N2H4* + F* → NH2NH* + HF* on Mo(111) by harmonic transition-state theory on rev-vdW-DF2 (remark: this method missed its lab check on barriers; a lower minimum lies just before the saddle) -> log10 k_fwd (s⁻¹ per site, unit coverages) at 200 °C 7.4, log10 k_fwd (s⁻¹ per site, unit coverages) at 300 °C 8.4, log10 k_fwd (s⁻¹ per site, unit coverages) at 400 °C 9.0
reaction Rh(C2H4)2Cp(g) + 5 (CH3)2NNH2(g) → Rh(s) + 5 CH3NCH2(g) + 2 C2H4(g) + 5 HCN(g) + 15/2 H2(g) by r2SCAN+rVV10//rev-vdW-DF2 (remark: this method missed its lab check, putting depositions too far uphill) -> reaction energy from total electronic energies 10.34 eV, reaction free energy ΔG(T = 200 °C, p_i = 1 bar for each gas) -1.52 eV, reaction free energy ΔG(T = 300 °C, p_i = 1 bar for each gas) -3.50 eV, reaction free energy ΔG(T = 400 °C, p_i = 1 bar for each gas) -5.50 eV